Simulation summary

r²SCAN predicts that an O atom (bonded to 2 In and 1 Ga; 3.82 Å from the defect) at interstitial H (charge -1; as a hydroxyl; nearest metals Ga at 2.3 Å, Ga at 2.8 Å, In at 2.9 Å, Zn at 2.9 Å and In at 3.3 Å) in amorphous multicomponent oxide with In, Ga and Zn cations in a mole ratio of 2:2:1 (remark: not checked against measurements; a learned potential made the glass; metals trap two of the electrons, and in HSE06 such forms are almost never as stable as charge +1; includes a lasting rearrangement of the glass; without the cell's charged background, about 0.2 eV higher per unit of positive charge; with the core hole its sign may differ) has an initial-state contribution to the O 1s binding energy shift from the average over O atoms in the defect-free film of -0.01 eV and a ΔEB(O 1s, initial state) with respect to the same site in the defect-free cell of -0.23 eV. rev-vdW-DF2//r2SCAN+rVV10 gives the reaction Mo(NtBu)2(NMe2)2 → Mo(NtBu)(NMe2)2* + NtBu* (Mo(NtBu)2(NMe2)2 = bis(tert-butylimido)bis(dimethylamido)molybdenum) on bare Ru(0001) surface (cell footprint 1.57 nm²) (remark: not checked against measurements; other bonds change too) a reaction energy from the separated reactants to the adsorbed products of -4.68 eV. HSE06-D3(BJ)//r2SCAN+rVV10 gives the etch step (*N)2(*NH)Ti(NH2) + HF(g) + H2O(g) → (*N)2(*NH)TiF + H2O(g) + NH3(g) (HF replacing NH2, with H2O as the proton's relay; Ti in place of the reacting Si atom) on β-Si₃N₄(0001) with surface group densities of 6.0 nm⁻² for NH₂ and 6.0 nm⁻² for NH (computational cell spanning 1.50 nm² in the surface plane) (remark: r2SCAN+rVV10 missed its lab check on barriers) an Ea (from the adsorbed state) of 0.10 eV, a TS energy relative to isolated reactants of -1.17 eV, a reverse barrier from an intermediate of 0.79 eV and a largest forward energy span between any two states of the reaction profile, including desorption of 0.75 eV. HSE06 gives H_i point defect near the interface of a-HfO₂ on a-In₃GaZn₂O₈ (depth of 6.3 Å in amorphous In₃GaZn₂O₈ from interface 1, 1 O neighbor(s) in charge state +1, 2 In neighbor(s) in charge state -1) (remark: one site in one model; a metastable level; its depth differs with its charge; this method missed its lab check; includes rebonding) a vertical transition level relative to the a-In₃GaZn₂O₈ valence band maximum, q = 0 → -1 of 3.12 eV, a relaxation energy after the vertical transition from charge 0 to -1 of 1.87 eV, a vertical transition level relative to the a-In₃GaZn₂O₈ valence band maximum, q = -1 → 0 of 0.01 eV, a relaxation energy after the vertical transition from charge -1 to 0 of 1.23 eV and a mass-weighted atomic displacement on charge capture or emission, ΔQ (0/-1) of 14.4 amu^½ Å. r2SCAN+rVV10 gives the reaction Si-O + NH3 → Si-NH2 + H-O of one molecule with one Si-O bond in H-free amorphous silicon oxycarbide with 9 at.% C (Si₄₂C₁₀O₆₄ model) (at one 1.68 Å bond picked for a low transition state and for a low product, with the attacked Si bonded to 3 O and 1 C, and the leaving O to 2 Si at an angle of 125° to the bond, with the molecule beside it, before it reacts) (remark: the glass is a bond-switching model) a Si···O separation of the attacked centre and the leaving atom of 1.77 Å, a distance from the molecule-derived N to the attacked Si site of 1.97 Å, a distance between the attacking molecule's nitrogen and the transferring hydrogen of 1.02 Å and a d(O_leaving–H_transferred) of 2.39 Å. B2GP-PLYP-D3(BJ)//ωB97X-D3(BJ) predicts that the vapor-phase elimination of atomic Br from LaOBr to give LaO (remark: not checked against measurements) has a BDE(0 K) of 4.36 eV. r2SCAN on r2SCAN+rVV10 geometries predicts that a C atom (in C2F3O2; bonded to 2 O and C) of reacted CF3COOH (split into C2F3O2 (on Al) and H (on O)) on bare α-Al2O3(0001) (coverage 0.73 per nm²) (remark: other products may be lower; less sure, as electrons probably drifted into a level that the hole pulls down) has a q_Bader(C) with the core hole (hole charge included) of 0.61 e and a number of electrons gained by the adsorbate on core-hole formation from Bader analysis, which overestimates the charge transfer of 0.38. r2SCAN on HSE06 geometries gives a Ga monovacancy adjacent to Ge incorporated on the Ga sublattice in β-Ga₂O₃ (charge 0, spin 1, on the Ga site with 4 O at a mean 1.84 Å and the Ga site with 4 O at a mean 1.84 Å, about C2h symmetry, nucleus: Ga with 4 O at 1.83 to 1.86 Å, 4.28 Å from the atom with the most spin, mean of 2 alike) (remark: the isotropic part lacks core polarization; in a test radical the isotropic part was over 25% off the all-electron value) an isotropic hyperfine parameter a(⁶⁹Ga) of -2.78 MHz and a ⁶⁹Ga anisotropic hyperfine parameter b (A∥ = a + 2b) of 0.18 MHz. LAK ΔSCF on r2SCAN geometries predicts that an O atom (neighbours In at 2.11 Å (which has 5 O), In at 2.12 Å (6 O), In at 2.14 Å (6 O); 2.59 Å from the defect) at interstitial H (charge -1; as H on metal; nearest metals Zn at 1.8 Å, In at 2.0 Å, In at 2.1 Å, Zn at 3.2 Å and In at 3.3 Å) in amorphous In-Ga-Zn oxide (In:Ga:Zn = 10:1:1) (remark: not checked against measurements; a learned potential made the glass; usually not the lowest form at this charge; without the cell's charged background, about 0.2 eV higher per unit of positive charge) has an O 1s binding energy relative to the average for oxygen in the defect-free film of -0.78 eV. r2SCAN+rVV10 predicts that a vacuum-separated HfO₂ (101) slab containing 8 cation planes and constructed from the non-centrosymmetric orthorhombic structure (space group Pca2_1) (polar axis [001], no adsorbates) (remark: not checked against measurements) has an energy of the parent bulk crystal relative to the bulk monoclinic (P21/c) phase of 44.8 meV per cation. r2SCAN+rVV10 predicts that a Si dangling bond (backed by three Si, a model of the Pb1 centre) near the interface of Si(001)/SiO₂ interface (0.6 Å into the Si from interface 2, total charge 0, reaction: Si-H + HF → Si-F + H2) (remark: one path at one site in one model; not checked against measurements) has an energy of the initial state with respect to a lone neutral passivated site and a free HF molecule of -0.30 eV, a transition state (TS) energy with the non-interacting neutral passivated defect and HF gas molecule as the reference of 1.23 eV and a total-energy change from separated reactants to separated products of -0.98 eV. ωB97X-D3(BJ) gives gaseous Mo(OH)4⁻ (quartet, anion of: tetrahydroxomolybdenum) (remark: a ground state's spin is unsure) a center-to-ligand d_min(Mo–O) of 1.951 Å, a longest Mo–O distance from the central atom to a ligand of 2.068 Å, a θ_min(O–Mo–O) of 86 degrees and a widest angle at molybdenum between two Mo–O bonds of 171 degrees. PBEsol predicts that monoclinic (P21/c) Hf0.5Zr0.5O2 with Ti on 9.38% of the cation sites (stress-free, one quasi-random Zr15Hf14Ti3O64 cell) has an average low-frequency dielectric constant at constant strain of 21.0, a smallest principal component of the clamped static dielectric tensor of 16.7, an intermediate principal static dielectric constant (strain-clamped) of 21.9 and a largest principal static dielectric constant at fixed strain of 24.4. TASK predicts that a C dangling bond (backed by three Si) near the interface of nitrided SiO2 on 4H-SiC(11-20) (d = 0.8 Å into 4H-SiC from interface 1) (remark: one site in one model; the same calculation in HSE06 failed its lab check) has a 0/-1 trap level above the valence band edge of 4H-SiC of 1.20 eV. r2SCAN+rVV10 gives 1,3-dimethylimidazol-2-ylidene adsorbed on TiN(111), with a full layer of O in the places of the next N (molecular adsorbate, areal density 1.08 nm⁻²) (remark: not checked against measurements; an idealized termination; a bond of the surface opens) a ΔE_ads (negative means binding) of -1.82 eV. scalar-relativistic r2SCAN predicts that an isolated system of one neutral hydrogen atom and one neutral fluorine atom (screened-to-unscreened ratio of the internuclear potential, for the lowest state found) (remark: not checked against measurements) has a screening function at r = 0.25 Å of 0.290, a screening function at r = 0.3 Å of 0.220, a screening function at r = 0.35 Å of 0.163, a screening function at r = 0.4 Å of 0.116, a screening function at r = 0.45 Å of 0.0792 and a screening function at r = 0.5 Å of 0.0496. optB86b-vdW predicts that an antiparallel bilayer of PtSe2 on GaSe in AbbA BaC stacking (sites lettered from the bottom, anions in capitals, strained to a common lattice) (remark: not checked against measurements) has an electrostatic potential difference (vacuum above minus vacuum below) of -122.1 mV, an interlayer C-mode frequency (rigid-layer approximation) of 12.8 cm^-1 and a rigid-layer LBM frequency of 25.8 cm^-1. r2SCAN+rVV10 predicts that isolated Cs atom on a suspended pristine GaS monolayer (remark: not checked against measurements) has a barrier to cross the sheet from its landing position of 5.93 eV. rev-vdW-DF2 gives Si-terminated NbSi₂(10-12) with one Nb atom 0.7 Å below the surface replaced by Ru (remark: this method missed its lab check on pure metals) a substitution energy of Ru for Nb relative to bulk Ru and bulk Nb of -0.15 eV and a solute segregation energy (zero at the corresponding site 4.1 Å deep, negative where this site is more stable) of -0.91 eV. HSE06 on r2SCAN geometries predicts that an In atom (bonded to 5 O; to 6 O without the defect; 2.66 Å from the defect) (the higher in coupling of 2 such) at an O vacancy (charge +2; the missing O was bonded to 4 In; nearest metals In at 2.4 Å, Ga at 2.4 Å, In at 2.6 Å, In at 2.7 Å and In at 2.7 Å) in amorphous multicomponent oxide with In, Ga and Zn cations in a mole ratio of 3:1:1 (remark: such values missed their lab check, which had only other elements; a learned potential made the glass; the structure isn't a minimum in HSE06; the sign means little, as η is near 1) has a C_Q(¹¹⁵In) of 321 MHz. r²SCAN predicts that shear displacement of 1/6[11-2] across the (111) slip plane in cubic SiC in F-43m (glide set, p-type, free carriers 10×10²⁰ /cm³) has a length of the slip vector, b of 1.778 Å. B2GP-PLYP-D3(BJ)//ωB97X-D3(BJ) gives the SnCl₂I + I⁺ + 2e⁻ channel in the electron ionization of gas-phase SnCl₂I₂ (remark: not checked against measurements) a thermochemical reaction threshold ΔE(0 K) of 12.65 eV. r2SCAN ΔSCF on r2SCAN+rVV10 geometries gives an O atom (in C4H12NO3Si; bonded to C and O) of the adsorbed product of the step O-SiMe2(NMe2)* + O3 → O-SiMe2(NMeCH2-OOOH)* (earlier: SiMe2(NMe2)2 binds at O-H and loses NMe2 as HNMe2) on (101) face of alpha-cristobalite SiO₂ carrying 4.9 hydroxyls per square nanometre as single silanols (surface coverage 0.61 nm⁻²) (remark: not checked against measurements; the product may have lower forms) an initial-state part of the O 1s XPS chemical shift relative to oxygen bonded to one neighboring oxygen in O₃ vapor of -0.60 eV. ωB97M-V//ωB97X-D3(BJ) gives the gas-phase dissociation styrene⁺ → Ph⁺ + C2H3 (remark: not checked against measurements) a dissociation energy D_0 of 4.77 eV.